DFT results

According to HSE06 on r2SCAN geometries, a Zn atom (bonded to 4 O at 1.92 to 2.01 Å) in a-InZnO (In:Zn = 1:3) (non-defective cell, melt-quench realization 1) (remark: such values missed their lab check; a learned potential made the glass; the sign means little, as η is near 1) has a zinc-67 quadrupolar coupling C_Q of -11.2 MHz.

At the RPBE on rescaled rev-vdW-DF2 geometries level, a layer of atomic H on the Al/Rh-terminated RhAl(110) surface (10.6 H atoms/nm²) (remark: the same calculation in rev-vdW-DF2 missed its lab check on pure metals) shows a mean adsorption energy per H atom (H taken from gaseous ½ H2, negative if exothermic) of -0.18 eV.

At the r2SCAN+rVV10 level, tetragonal P42/nmc Hf0.5Zr0.5O2 with Nb substituting 12.5% of the cation sites and N substituting 6.25% of the anion sites (zero pressure, one Hf14Zr14Nb4O60N4 SQS) shows an average AIM (Bader) charge of Nb of 2.72 e, an average AIM (Bader) charge of Hf of 2.73 e, an average AIM (Bader) charge of Zr of 2.69 e, an average AIM (Bader) charge of O of -1.34 e and an average AIM (Bader) charge of N of -1.55 e.

According to PBEsol ΔSCF on r2SCAN geometries, Cl on As's site in zinc-blende GaAs (space group F-43m) (charge 0, atom: Ga with 3 As at 2.40 to 2.44 Å and 1 Cl at 2.41 Å, 2.4 Å from the defect) (remark: such values missed their lab check, which had only other elements; one k-point can split like atoms by about 0.3 eV) has a Ga 2p BE shift vs. pristine crystal of 0.42 eV.

At the scalar-relativistic PBE0 level, an isolated pair of neutral C and Si atoms (lowest electronic state found, classical scattering by the repulsive part of the potential, by centre-of-mass energy) (remark: not checked against measurements) shows an elastic momentum-transfer cross section Qm at 100 eV of 1.80 Å², an elastic momentum-transfer cross section Qm at 300 eV of 0.897 Å², an elastic momentum-transfer cross section Qm at 1000 eV of 0.374 Å² and an elastic momentum-transfer cross section Qm at 3000 eV of 0.135 Å².

At the DFT-r2SCAN level, He migration by the interstitial mechanism in TiN (space group Fm-3m) (at the highest saddle for diffusion in three dimensions, He next to 2 Ti and 2 N) (remark: rough, from a coarse k-mesh) shows a defect relaxation volume of 8.5 Å^3.

At the rev-vdW-DF2//r2SCAN+rVV10 level, the etch step F2(g) → F (on a further Si and a further Si) + F (on its neighbour Si), with the surface's Si-Si parted (the first reaction of F2 near the Si-Si dimer bond of (*Ge)(*Si)(*SiF)SiF; Ge in place of one of the site's Si neighbours) on Si(100)(2×1)-F, one F atop each dimer atom (surface area of 1.18 nm² per cell) (remark: not checked against measurements) shows a pre-reaction adsorption energy, negative for a bound state of -0.09 eV and a reaction energy relative to the separated reactants of -6.42 eV.

According to DD-PBE0, the O-site N dopant in amorphous InGaZnO (In/Ga/Zn = 3/2/1) (O site, originally CN = 3 with r(O–Ga) = 1.86, 1.95 Å and r(O–In) = 2.15 Å, EC − EF = 0, w.r.t. ½N2 and ½O2) (remark: a learned potential made the glass; not checked against measurements, and a related check on crystals missed; one site in one model) has a formation energy of the defect in the +1 charge state of 5.47 eV and a formation energy of the defect in the -1 charge state of 3.49 eV.

At the DFT-PBEsol level, Au self-diffusion along the symmetric Σ5 [001] tilt boundary with (310) boundary plane in fcc Au (remark: the same calculation in r2SCAN missed its lab check; may depend on the cell's width) shows a total activation energy for diffusion along [1-30] of 0.61 eV and a minimum activation energy over directions, referenced to bulk diffusion of -0.79 eV.

According to LC-ωPBE-D3(BJ)/SMD//B3LYP-D4, the aqueous oxidation of the Si-Si bond of Si(OH)3-SiH3 (a cluster model of silicon) by HO2⁻ (3 further explicit waters, etchant at 1 mol/L, multistep oxidation) (remark: this method missed its lab check; the change with temperature is unreliable) has a per-bond log10 TST rate (rate in s⁻¹) for 1 M etchant at T = 80 °C of 4.5.

According to detailed balance with unit sticking on optB88-vdW//rev-vdW-DF2, TaI3 adsorbed on Si-terminated TaSi2(10-12) (remark: the same calculation in rev-vdW-DF2 missed its lab check on binding energies; the surface itself rearranges) has a log10 k_des (s⁻¹) at 200 °C of -33.1, a log10 k_des (s⁻¹) at 300 °C of -24.0 and a log10 k_des (s⁻¹) at 400 °C of -17.7.

At the HSE06 (relaxed in HSE06) level, a-In-Ga-Zn-O (In:Ga:Zn = 2:1:2) containing an O_i defect (at a site where it rests at charge 0 as a peroxide ion, with O bonded to Ga at 1.98 Å, In at 2.24 Å, and O bonded to Zn at 1.95 Å, Zn at 1.99 Å, Fermi level at the conduction band minimum, against ½O2) (remark: a learned potential made the glass; not checked against measurements, and a related check on crystals missed; one site in one model) shows a formation energy of the defect in the 0 charge state of 0.83 eV and a formation energy of the defect in the -2 charge state of -0.91 eV.

According to DFT-r2SCAN, a Ga atom (bonded to 4 O; 3.21 Å from the defect) at interstitial H (charge +1; as a hydroxyl; nearest metals Ga at 2.4 Å, In at 2.6 Å, Zn at 2.8 Å, Ga at 3.2 Å and Zn at 3.3 Å) in amorphous InGaZnO4 of low density (4.75 g/cm³) (remark: such values missed their lab check; a learned potential made the glass) has a ⁷¹Ga quadrupole coupling C_Q (eQV_zz/h) of -17.4 MHz and a ηQ of 0.68.

At the transition-state theory on optB88-vdW//r2SCAN+rVV10 level, the reaction [C2H5O]* + Hf(NMe2)4 → NMe2* + [C2H5O]Hf(NMe2)3 (Hf(NMe2)4 = tetrakis(dimethylamido)hafnium) at a full inhibitor layer of ethanol (bound by EtOH + OH* → C2H5O* + H2O; 5.4 per nm²), less one molecule per cell, on amorphous Al2O3 with 7.2 OH per nm² (1.11 nm² cell, gas at 10 Pa) (remark: not checked against measurements; from a constrained structure, not a true saddle; one patch of a glass that a learned potential made; the slab has a lower form; with estimated vibrations) shows an Arrhenius activation energy of the reaction from the adsorbed state at 250 °C of 1.27 eV, a log10 of the forward rate constant from the adsorbed state (s⁻¹) at 250 °C of -2.3, a log kb (base 10, backward reaction, s⁻¹) at 250 °C of 3.5 and a log10 of the reactive sticking coefficient at 250 °C of -11.1.

At the DFT (LDA) level, Si-doped polar orthorhombic (Pca2_1) HfO2 with Si on 6.25% of cation sites, the dopants filling adjacent cation planes normal to the polar phase's c axis in turn (no applied stress or strain, modeled with a Hf30Si2O64 cell) shows a direction-averaged clamped-strain static permittivity of 21.8, an εaa(0) at fixed strain, a being the long axis of 18.3, an ε22^S (static) of 23.5 and a static dielectric constant along the polar c axis at fixed strain of 23.5.

According to PBEsol ΔSCF on r2SCAN+rVV10 geometries, an N atom (bonded to 2 C and Si) of intact adsorbed SiH3(NiPr2) on clean NiAl(110) (surface coverage 1.08 nm⁻²) (remark: not checked against measurements; partly dissociated, with a bond stretched by over 18%) has a N 1s binding energy shift relative to N bonded to 2 C and Si in gas-phase SiH3(NiPr2), with the work function of the adsorbate-free surface added of -0.79 eV.

At the r2SCAN + T-matrix and Boltzmann transport level, Al on Ga's site in beta-Ga2O3 (space group C2/m) (tetrahedral Ga site, neutral, 1e20 defects/cm³, averaged over directions) (remark: this method missed its lab check) shows a lattice contribution to thermal conductivity at 300 K including boundary scattering with Lb = 20 nm of 5.84 W m-1 K-1, a lattice contribution to thermal conductivity at 300 K including boundary scattering with Lb = 100 nm of 9.62 W m-1 K-1 and a lattice contribution to thermal conductivity at 300 K including boundary scattering with Lb = 1000 nm of 14.7 W m-1 K-1.

According to r2SCAN+rVV10//rev-vdW-DF2, the reaction Al(CH3)3I* + ScI2* → Al(CH3)2I* + Sc(CH3)I2* on Al/Sc-terminated Al3Sc(111) (remark: the same calculation in rev-vdW-DF2 missed its lab check; an adsorbate has partly split; the saddle is only one stage's, and another may be higher; DFT didn't follow the whole path) has a transition-state energy relative to the separately adsorbed reactants of 0.31 eV.

According to HSE06//r2SCAN+rVV10, the reaction OH(surface) + HF(g) → F(surface) + H2O(g) on HfO2(-111) in the monoclinic phase, hydroxylated, with 2.3 atop and 2.3 bridge-site OH per nm² and 3.1 OH per nm² exchanged for F (surface area of 1.31 nm² per cell) (remark: not checked against measurements) has an average reaction energy from zero to this coverage of -0.50 eV and a mean energy change of the reaction on going from 1.5 nm⁻² to this coverage of -0.42 eV.

At the transition-state theory on ωB97M-V//r2SCAN+rVV10 with a CCSD(T) cluster correction level, the reaction H2O(g) → OH* + H* (dissociative adsorption; OH goes to the Si atom and H to the Ge atom) at the two atoms of one dimer (bare Si and bare Ge) on otherwise H-terminated Si(001)-(2×1) (A = 2.36 nm² per surface cell) (remark: r2SCAN+rVV10 missed its lab check on barriers) shows a log10[k(800 °C)/s⁻¹], starting from the adsorbed state of 10.8 and a log10[k(1000 °C)/s⁻¹], starting from the adsorbed state of 11.0.

According to PBEsol on r2SCAN+rVV10 geometries, a free-standing ZrO2 slab (parent phase: monoclinic P21/c, orientation: (-111), cation layers: 6) (adsorbate-free, 2 Al substituted for Zr and 1 O removed per 44 Å² cell, Al one cation layer below the outermost) (remark: not checked against measurements) has a solution energy E_sol with respect to α-alumina and monoclinic ZrO2 of 1.013 eV per Al and a doping-induced change in the vacuum level difference (dopant-side surface minus opposite surface) of -0.20 eV.

According to DFT-HSE06, Ga-site Sn in free-standing GaSe single layer (remark: such values missed their lab check) has a donor level (+/0) above Ev of 1.84 eV, a donor level (+/0) below Ec of 1.00 eV, a (+1/0) charge transition level relative to the vacuum level of -4.47 eV, an acceptor level (0/-) above Ev of 2.30 eV, an acceptor level (0/-) below Ec of 0.55 eV and a (0/-1) charge transition level relative to the vacuum level of -4.01 eV.

According to r2SCAN+rVV10, an oxygen vacancy located in the (100) 180° domain wall of tetragonal PbTiO3 (epitaxially strained to SrTiO3 (a and b fixed), charge state q = +2, defect at fractional coordinates (0.5, 0, 0.5) of the non-polar parent cell, one defect per 65 Å² of wall) (remark: not checked against measurements; uncorrected for its images' field, which can attract the wall) has a trapping energy of the defect at the domain wall, positive if attractive of 0.235 eV and an abs(ΔE) between the two domains of 0.000 eV.

According to ωB97M-V//ωB97X-D3(BJ), the gas-phase dissociative ionization e⁻ + MoCpH → MoH + Cp⁺ + 2 e⁻ (remark: not checked against measurements; a ground state's spin is unsure) has a thermochemical threshold at 0 K of 11.45 eV.